Calculations on the gas-phase protolysis Ir(MeCp)(chd) + HCl → Ir(chd)Cl + MeCpH (MeCpH: 1-methylcyclopentadiene, chd: 1,3-cyclohexadiene) with transition-state theory with Eckart tunneling on PBE0-D3(BJ)//ωB97X-D3(BJ) (remark: the same calculation in ωB97M-V missed its lab check on rates) yield a log10 of the rate constant in cm³ molecule⁻¹ s⁻¹ (100 °C, high-pressure limit) of -28.7, a log10 of the rate constant in cm³ molecule⁻¹ s⁻¹ (200 °C, high-pressure limit) of -25.5, a log10 of the rate constant in cm³ molecule⁻¹ s⁻¹ (300 °C, high-pressure limit) of -23.4 and a log10 of the rate constant in cm³ molecule⁻¹ s⁻¹ (400 °C, high-pressure limit) of -21.9.
With transition-state theory with Eckart tunneling on ωB97M-V//ωB97X-D3(BJ), we obtain for the gas-phase reaction Ru(EtCp)(dmpd) + Si(OH)4 → Ru(OSi(OH)3)(dmpd) + EtCpH (second reactant: a molecular model of a silanol, in a model with no Si-H; surface modeled: silica; EtCpH: 1-ethylcyclopentadiene, dmpd: 2,4-dimethylpentadienyl) (remark: not checked against measurements; part of the path wasn't followed, so the barrier may be higher) a log10 of the rate constant in cm³ molecule⁻¹ s⁻¹ (100 °C, high-pressure limit) of -37.5, a log10 of the rate constant in cm³ molecule⁻¹ s⁻¹ (200 °C, high-pressure limit) of -33.0, a log10 of the rate constant in cm³ molecule⁻¹ s⁻¹ (300 °C, high-pressure limit) of -30.0 and a log10 of the rate constant in cm³ molecule⁻¹ s⁻¹ (400 °C, high-pressure limit) of -27.9.
Calculations on the gas-phase reaction MoO2Br2 + Si(OH)(OSiH3)3 → MoO2(OSi(OSiH3)3)Br + HBr (second reactant: a molecular model of a lone silanol; surface modeled: silica) with transition-state theory with Eckart tunneling on PBE0-D3(BJ)//ωB97X-D3(BJ) (remark: not checked against measurements) yield a log10 of the rate constant in cm³ molecule⁻¹ s⁻¹ (100 °C, high-pressure limit) of -21.4, a log10 of the rate constant in cm³ molecule⁻¹ s⁻¹ (200 °C, high-pressure limit) of -20.6, a log10 of the rate constant in cm³ molecule⁻¹ s⁻¹ (300 °C, high-pressure limit) of -20.0 and a log10 of the rate constant in cm³ molecule⁻¹ s⁻¹ (400 °C, high-pressure limit) of -19.6.
With transition-state theory with Eckart tunneling on PW6B95-D3(BJ)//ωB97X-D3(BJ), we obtain for the gas-phase reaction MoOCl4 + Si(OH)(CH3)(OSiH3)2 → MoO(OSi(CH3)(OSiH3)2)Cl3 + HCl (second reactant: a molecular model of a silanol beside a methyl; surface modeled: a low-k organosilicate) (remark: not checked against measurements) a log10 of the rate constant in cm³ molecule⁻¹ s⁻¹ (100 °C, high-pressure limit) of -16.4, a log10 of the rate constant in cm³ molecule⁻¹ s⁻¹ (200 °C, high-pressure limit) of -16.5, a log10 of the rate constant in cm³ molecule⁻¹ s⁻¹ (300 °C, high-pressure limit) of -16.5 and a log10 of the rate constant in cm³ molecule⁻¹ s⁻¹ (400 °C, high-pressure limit) of -16.5.
Calculations on the exchange reaction MoF6(g) + SiCl4(g) → MoClF5(g) + SiCl3F(g) with transition-state theory with Eckart tunneling on r²SCAN-D4//ωB97X-D3(BJ) (remark: not checked against measurements) yield a log10 of the rate constant in cm³ molecule⁻¹ s⁻¹ (100 °C, high-pressure limit) of -31.0, a log10 of the rate constant in cm³ molecule⁻¹ s⁻¹ (200 °C, high-pressure limit) of -27.6, a log10 of the rate constant in cm³ molecule⁻¹ s⁻¹ (300 °C, high-pressure limit) of -25.3 and a log10 of the rate constant in cm³ molecule⁻¹ s⁻¹ (400 °C, high-pressure limit) of -23.7.
With transition-state theory with Eckart tunneling on ωB97M-V//ωB97X-D3(BJ), we obtain for the gas-phase oxidative addition Pt(CH3)2(cod) + CH4 → PtH(CH3)3(cod) (cod: 1,5-cyclooctadiene) (remark: this method missed its lab check on rates; may be far slower at low pressure) a log10 of the rate constant in cm³ molecule⁻¹ s⁻¹ (100 °C, high-pressure limit) of -42.5, a log10 of the rate constant in cm³ molecule⁻¹ s⁻¹ (200 °C, high-pressure limit) of -36.4, a log10 of the rate constant in cm³ molecule⁻¹ s⁻¹ (300 °C, high-pressure limit) of -32.4 and a log10 of the rate constant in cm³ molecule⁻¹ s⁻¹ (400 °C, high-pressure limit) of -29.5.
Calculations on the gas-phase oxidative addition W(CO)5 + SiH2Cl2 → W(SiH2Cl)Cl(CO)5 with transition-state theory with Eckart tunneling on ωB97M-V//ωB97X-D3(BJ) (ωB97X-V for some structures) (remark: this method missed its lab check on rates; overstated, as the saddle lies below the reactants; may be far slower at low pressure) yield a log10 of the rate constant in cm³ molecule⁻¹ s⁻¹ (100 °C, high-pressure limit) of -14.5, a log10 of the rate constant in cm³ molecule⁻¹ s⁻¹ (200 °C, high-pressure limit) of -14.6, a log10 of the rate constant in cm³ molecule⁻¹ s⁻¹ (300 °C, high-pressure limit) of -14.6 and a log10 of the rate constant in cm³ molecule⁻¹ s⁻¹ (400 °C, high-pressure limit) of -14.6.
With transition-state theory with Eckart tunneling on PW6B95-D3(BJ)//ωB97X-D3(BJ), we obtain for the gas-phase oxidative addition Ru(chd)(CO)2 + CH4 → RuH(CH3)(chd)(CO)2 (chd: 1,3-cyclohexadiene) (remark: the same calculation in ωB97M-V missed its lab check on rates; may be far slower at low pressure) a log10 of the rate constant in cm³ molecule⁻¹ s⁻¹ (100 °C, high-pressure limit) of -24.3, a log10 of the rate constant in cm³ molecule⁻¹ s⁻¹ (200 °C, high-pressure limit) of -21.9, a log10 of the rate constant in cm³ molecule⁻¹ s⁻¹ (300 °C, high-pressure limit) of -20.4 and a log10 of the rate constant in cm³ molecule⁻¹ s⁻¹ (400 °C, high-pressure limit) of -19.3.
Calculations on the gas-phase activation of N2H4 by Ru(tmm)(CO)2 leading to the oxidative addition product Ru(NH2)2(tmm)(CO)2 (tmm: trimethylenemethane) with transition-state theory with Eckart tunneling on r²SCAN-D4//ωB97X-D3(BJ) (remark: the same calculation in ωB97M-V missed its lab check on rates; spin-contaminated; needs a change of spin, so may be far slower; may be far slower at low pressure; the pair may be trapped as a complex) yield a log10 of the rate constant in cm³ molecule⁻¹ s⁻¹ (100 °C, singlet path, high-pressure limit) of -33.4, a log10 of the rate constant in cm³ molecule⁻¹ s⁻¹ (200 °C, singlet path, high-pressure limit) of -29.4, a log10 of the rate constant in cm³ molecule⁻¹ s⁻¹ (300 °C, singlet path, high-pressure limit) of -26.7 and a log10 of the rate constant in cm³ molecule⁻¹ s⁻¹ (400 °C, singlet path, high-pressure limit) of -24.8.
With transition-state theory with Eckart tunneling on ωB97M-V//ωB97X-D3(BJ), we obtain for RuOF4 + H2O → Ru(OH)2F4 (addition, gas phase) (remark: not checked against measurements; spin-contaminated; needs a change of spin, so may be far slower; may be far slower at low pressure) a log10 of the rate constant in cm³ molecule⁻¹ s⁻¹ (100 °C, triplet path, high-pressure limit) of -28.1, a log10 of the rate constant in cm³ molecule⁻¹ s⁻¹ (200 °C, triplet path, high-pressure limit) of -24.8, a log10 of the rate constant in cm³ molecule⁻¹ s⁻¹ (300 °C, triplet path, high-pressure limit) of -22.5 and a log10 of the rate constant in cm³ molecule⁻¹ s⁻¹ (400 °C, triplet path, high-pressure limit) of -20.9.
Calculations on the gas-phase protolysis IrCp(CO)2 + CH3OH → Ir(CH3O)(CO)2 + CpH with transition-state theory with Eckart tunneling on r²SCAN-D4//ωB97X-D3(BJ) (remark: the same calculation in ωB97M-V missed its lab check on rates) yield a log10 of the rate constant in cm³ molecule⁻¹ s⁻¹ (100 °C, high-pressure limit) of -27.2, a log10 of the rate constant in cm³ molecule⁻¹ s⁻¹ (200 °C, high-pressure limit) of -23.2, a log10 of the rate constant in cm³ molecule⁻¹ s⁻¹ (300 °C, high-pressure limit) of -20.9 and a log10 of the rate constant in cm³ molecule⁻¹ s⁻¹ (400 °C, high-pressure limit) of -19.7.
With transition-state theory with Eckart tunneling on r²SCAN-D4//ωB97X-D3(BJ), we obtain for the gas-phase reaction HfCpCl3 + Si(OCH3)(OSiH3)3 → Hf(CH3O)Cl3 + Si(OSiH3)3(cyclo[CHCHCHCHCH]) (second reactant: a molecular model of a methoxy group; surface modeled: silica) (remark: not checked against measurements; another of the model's groups binds in the highest saddle, which may lie too low) a log10 of the rate constant in cm³ molecule⁻¹ s⁻¹ (100 °C, high-pressure limit) of -41.0, a log10 of the rate constant in cm³ molecule⁻¹ s⁻¹ (200 °C, high-pressure limit) of -36.2, a log10 of the rate constant in cm³ molecule⁻¹ s⁻¹ (300 °C, high-pressure limit) of -33.1 and a log10 of the rate constant in cm³ molecule⁻¹ s⁻¹ (400 °C, high-pressure limit) of -30.8.
Calculations on gas-phase silyl group transfer between Al(C2H5)3 and SiH4 producing Al(C2H5)2(SiH3) and C2H6 with transition-state theory with Eckart tunneling on ωB97M-V//ωB97X-D3(BJ) (remark: not checked against measurements) yield a log10 of the rate constant in cm³ molecule⁻¹ s⁻¹ (100 °C, high-pressure limit) of -30.0, a log10 of the rate constant in cm³ molecule⁻¹ s⁻¹ (200 °C, high-pressure limit) of -26.5, a log10 of the rate constant in cm³ molecule⁻¹ s⁻¹ (300 °C, high-pressure limit) of -24.1 and a log10 of the rate constant in cm³ molecule⁻¹ s⁻¹ (400 °C, high-pressure limit) of -22.4.
With transition-state theory with Eckart tunneling on r²SCAN-D4//ωB97X-D3(BJ), we obtain for MoO2I2 + SiH2Cl2 → MoO(SiH2ClO)ClI2 (addition, gas phase) (remark: not checked against measurements; may be far slower at low pressure) a log10 of the rate constant in cm³ molecule⁻¹ s⁻¹ (100 °C, high-pressure limit) of -25.0, a log10 of the rate constant in cm³ molecule⁻¹ s⁻¹ (200 °C, high-pressure limit) of -23.0, a log10 of the rate constant in cm³ molecule⁻¹ s⁻¹ (300 °C, high-pressure limit) of -21.6 and a log10 of the rate constant in cm³ molecule⁻¹ s⁻¹ (400 °C, high-pressure limit) of -20.7.
Calculations on the gas-phase reaction between SiBr4 and SiCl3 yielding SiBr3 and SiBrCl3 by abstraction with transition-state theory with Eckart tunneling on r²SCAN-D4//ωB97X-D3(BJ) yield a log10 of the rate constant in cm³ molecule⁻¹ s⁻¹ (100 °C, high-pressure limit) of -16.4, a log10 of the rate constant in cm³ molecule⁻¹ s⁻¹ (200 °C, high-pressure limit) of -15.9, a log10 of the rate constant in cm³ molecule⁻¹ s⁻¹ (300 °C, high-pressure limit) of -15.7 and a log10 of the rate constant in cm³ molecule⁻¹ s⁻¹ (400 °C, high-pressure limit) of -15.5.
Calculations on the gas-phase reaction Ru(dmpd)2 + Si(NH2)4 → Ru(NHSi(NH2)3)(dmpd) + Hdmpd (second reactant: a molecular model of an amino group; surface modeled: silicon nitride; Hdmpd: 2,4-dimethyl-1,3-pentadiene, dmpd: 2,4-dimethylpentadienyl) with transition-state theory with Eckart tunneling on ωB97M-V//ωB97X-D3(BJ) (remark: not checked against measurements) yield a log10 of the rate constant in cm³ molecule⁻¹ s⁻¹ (100 °C, high-pressure limit) of -28.4, a log10 of the rate constant in cm³ molecule⁻¹ s⁻¹ (200 °C, high-pressure limit) of -25.8, a log10 of the rate constant in cm³ molecule⁻¹ s⁻¹ (300 °C, high-pressure limit) of -24.0 and a log10 of the rate constant in cm³ molecule⁻¹ s⁻¹ (400 °C, high-pressure limit) of -22.8.
With transition-state theory with Eckart tunneling on ωB97M-V//ωB97X-D3(BJ), we obtain for the ligand-exchange channel of the gas-phase Al(CH3)2Cl + SiH3N(CH3)2 reaction leading to Al(N(CH3)2)(CH3)Cl + SiH3CH3 (remark: not checked against measurements; overstated, as the saddle lies below the reactants) a log10 of the rate constant in cm³ molecule⁻¹ s⁻¹ (100 °C, high-pressure limit) of -18.2, a log10 of the rate constant in cm³ molecule⁻¹ s⁻¹ (200 °C, high-pressure limit) of -17.8, a log10 of the rate constant in cm³ molecule⁻¹ s⁻¹ (300 °C, high-pressure limit) of -17.6 and a log10 of the rate constant in cm³ molecule⁻¹ s⁻¹ (400 °C, high-pressure limit) of -17.4.
Calculations on the gas-phase reaction between RhCl(CO)2 and atomic H yielding Rh(CO)2 and HCl by abstraction with transition-state theory with Eckart tunneling on PW6B95-D3(BJ)//ωB97X-D3(BJ) (remark: not checked against measurements; in ωB97M-V at 300 °C it's limited by collisions, so only an upper bound; part of the path wasn't followed, so the barrier may be higher; overstated, as the saddle lies below the reactants) yield a log10 of the rate constant in cm³ molecule⁻¹ s⁻¹ (100 °C, high-pressure limit) of -8.7, a log10 of the rate constant in cm³ molecule⁻¹ s⁻¹ (200 °C, high-pressure limit) of -8.6, a log10 of the rate constant in cm³ molecule⁻¹ s⁻¹ (300 °C, high-pressure limit) of -8.6 and a log10 of the rate constant in cm³ molecule⁻¹ s⁻¹ (400 °C, high-pressure limit) of -8.5.
Calculations on the gas-phase protolysis Mo(CH2CHCH2)Cp(CO)2 + HCOOH → Mo(CH2CHCH2)(HCOO)(CO)2 + CpH with transition-state theory with Eckart tunneling on PW6B95-D3(BJ)//ωB97X-D3(BJ) (remark: the same calculation in ωB97M-V missed its lab check on rates; part of the path wasn't followed, so the barrier may be higher) yield a log10 of the rate constant in cm³ molecule⁻¹ s⁻¹ (100 °C, high-pressure limit) of -36.4, a log10 of the rate constant in cm³ molecule⁻¹ s⁻¹ (200 °C, high-pressure limit) of -31.9, a log10 of the rate constant in cm³ molecule⁻¹ s⁻¹ (300 °C, high-pressure limit) of -29.0 and a log10 of the rate constant in cm³ molecule⁻¹ s⁻¹ (400 °C, high-pressure limit) of -26.8.
Calculations on MoO2I2 + N2H4 → MoO(NH2NH)(OH)I2 (addition, gas phase) with transition-state theory with Eckart tunneling on PW6B95-D3(BJ)//ωB97X-D3(BJ) (remark: not checked against measurements; may be far slower at low pressure) yield a log10 of the rate constant in cm³ molecule⁻¹ s⁻¹ (100 °C, high-pressure limit) of -22.0, a log10 of the rate constant in cm³ molecule⁻¹ s⁻¹ (200 °C, high-pressure limit) of -20.7, a log10 of the rate constant in cm³ molecule⁻¹ s⁻¹ (300 °C, high-pressure limit) of -19.7 and a log10 of the rate constant in cm³ molecule⁻¹ s⁻¹ (400 °C, high-pressure limit) of -19.0.
Calculations on the gas-phase reaction between SiH3N(CH3)2 and OH yielding SiH2N(CH3)2 and H2O by abstraction with transition-state theory with Eckart tunneling on PW6B95-D3(BJ)//ωB97X-D3(BJ) (remark: overstated, as the saddle lies below the reactants) yield a log10 of the rate constant in cm³ molecule⁻¹ s⁻¹ (100 °C, high-pressure limit) of -11.0, a log10 of the rate constant in cm³ molecule⁻¹ s⁻¹ (200 °C, high-pressure limit) of -11.3, a log10 of the rate constant in cm³ molecule⁻¹ s⁻¹ (300 °C, high-pressure limit) of -11.5 and a log10 of the rate constant in cm³ molecule⁻¹ s⁻¹ (400 °C, high-pressure limit) of -11.6.
Calculations on the gas-phase oxidative addition of HCl to Pt(CH3)2(CO) to form PtH(CH3)2Cl(CO) with transition-state theory with Eckart tunneling on CCSD(T)//ωB97X-D3(BJ) (remark: the same calculation in ωB97M-V missed its lab check on rates; overstated, as the saddle lies below the reactants; may be far slower at low pressure; its basis overbinds saddles with such heavy atoms, so the barrier is probably too low) yield a log10 of the rate constant in cm³ molecule⁻¹ s⁻¹ (100 °C, high-pressure limit) of -12.8, a log10 of the rate constant in cm³ molecule⁻¹ s⁻¹ (200 °C, high-pressure limit) of -12.9, a log10 of the rate constant in cm³ molecule⁻¹ s⁻¹ (300 °C, high-pressure limit) of -12.9 and a log10 of the rate constant in cm³ molecule⁻¹ s⁻¹ (400 °C, high-pressure limit) of -12.8.
With transition-state theory with Eckart tunneling on CCSD(T)//ωB97X-D3(BJ), we obtain for the gas-phase oxidative addition of H2 to IrCl(CO)2 to form IrH2Cl(CO)2 (remark: the same calculation in ωB97M-V missed its lab check on rates; overstated, as the saddle lies below the reactants; may be far slower at low pressure; its basis overbinds saddles with such heavy atoms, so the barrier is probably too low) a log10 of the rate constant in cm³ molecule⁻¹ s⁻¹ (100 °C, high-pressure limit) of -9.4, a log10 of the rate constant in cm³ molecule⁻¹ s⁻¹ (200 °C, high-pressure limit) of -9.8, a log10 of the rate constant in cm³ molecule⁻¹ s⁻¹ (300 °C, high-pressure limit) of -10.1 and a log10 of the rate constant in cm³ molecule⁻¹ s⁻¹ (400 °C, high-pressure limit) of -10.3.
With transition-state theory with Eckart tunneling on r²SCAN-D4//ωB97X-D3(BJ), we obtain for the gas-phase reaction HfI4 + cyclo[OSiH2OSiH2OSiH2OSiH2] → Hf(OSiH2OSiH2OSiH2OSiH2I)I3 (second reactant: a molecular model of a siloxane ring of four Si; surface modeled: silica) (remark: not checked against measurements; another of the model's groups binds in the highest saddle, which may lie too low) a log10 of the rate constant in cm³ molecule⁻¹ s⁻¹ (100 °C, high-pressure limit) of -24.9, a log10 of the rate constant in cm³ molecule⁻¹ s⁻¹ (200 °C, high-pressure limit) of -23.1, a log10 of the rate constant in cm³ molecule⁻¹ s⁻¹ (300 °C, high-pressure limit) of -21.8 and a log10 of the rate constant in cm³ molecule⁻¹ s⁻¹ (400 °C, high-pressure limit) of -20.8.